Computed values

Task: estimate the MACE-MPA-0 (machine-learned potential) result for Bi₂InO₆Sc (R3) (remark: without LO-TO splitting).
Answer: maximum zone-center phonon frequency (no LO-TO splitting) 576 cm^-1

Q: What does PET-MAD-S 1.6 (machine-learned potential) give for CrO₉TeW (P3m1) (remark: without LO-TO splitting)?
A: The maximum zone-center phonon frequency (no LO-TO splitting) is 1007 cm^-1.